CdHgS2 (R3m), at 1.5 GPa
functional: r2SCAN
lowest ω_opt(Γ) (< 0 if imaginary): 18.38 1/cm

CuBiO4 (Cmmm), under biaxial strain of -0.5% in the (001) plane
functional: HISS
remark: doubtful: it relaxed to a cell whose proportions differ from the given one's by over 8%; without LO-TO splitting
highest Γ-point phonon frequency: 786 1/cm

NiLa2O2 (I4/mmm), lattice fixed to that of La2NiN2
functional: HSE06
theoretical energy gap: 0.00 eV

TiHfSi2O8 (I-4m2)
functional: PBEsol
highest Γ-point phonon frequency of the simulation cell: 1055 1/cm
mixing energy relative to HfSiO4 and TiSiO4 in the I41/amd structure: 15.77 meV atom⁻¹